We ran r2SCAN ΔSCF on r2SCAN+rVV10 geometries on an O atom (bonded to H and C, and to Ga of the surface) of intact adsorbed EtOH on bare GaAs (110) substrate (coverage 0.74 per nm²) (remark: its lab check passed, but had no case like this) and found that its core-level O 1s binding energy (from the vacuum level of the adsorbate-free surface, calibrated to one measured line) is 538.41 eV. When the gas-phase reaction As(NiPr2)3 → AsH(NiPr2)2 + iPrN=CMe2 is calculated with PBE0-D3(BJ), the magnitude of the transition state's imaginary frequency is 592 cm-1, the C-H distance in the transition state (breaking bond) is 1.223 Å, the As-N distance in the transition state (breaking bond) is 2.290 Å and the As-H distance in the transition state (forming bond) is 1.920 Å.